Computed values

## tetragonal NbO₅P, temperature: 600
Boltzmann equation in PET-MAD, on a structure that the potential relaxed and DFT didn't results
mean LTC at 600 K (phonon Boltzmann equation, machine-learned force field): 3.87 W/(m·K)
phonon thermal conductivity in the direction of highest conductivity at 600 K from Boltzmann transport calculations with an ML potential: 4.01 W/(m·K)
κL along the lowest-κ direction at 600 K (MLIP, BTE): 3.57 W/(m·K)
lattice thermal conductivity anisotropy ratio κ_max/κ_min at 600 K (BTE, machine-learned potential): 1.12
average lattice thermal conductivity without isotope scattering at 600 K from the Boltzmann transport equation with a machine-learned interatomic potential: 3.87 W/(m·K)
avg. phonon linewidth/frequency (600 K, BTE, ML potential): 3.8 %

## tetragonal YPO₄, temperature: 600
Boltzmann equation in PET-MAD (on a structure that the potential relaxed and DFT didn't) results
mean LTC at 600 K (phonon Boltzmann equation, machine-learned force field): 7.90 W/(m·K)
phonon thermal conductivity in the direction of highest conductivity at 600 K from Boltzmann transport calculations with an ML potential: 11.50 W/(m·K)
κL along the lowest-κ direction at 600 K (MLIP, BTE): 6.10 W/(m·K)
lattice thermal conductivity anisotropy ratio κ_max/κ_min at 600 K (BTE, machine-learned potential): 1.87
average lattice thermal conductivity without isotope scattering at 600 K from the Boltzmann transport equation with a machine-learned interatomic potential: 7.90 W/(m·K)
avg. phonon linewidth/frequency (600 K, BTE, ML potential): 2.2 %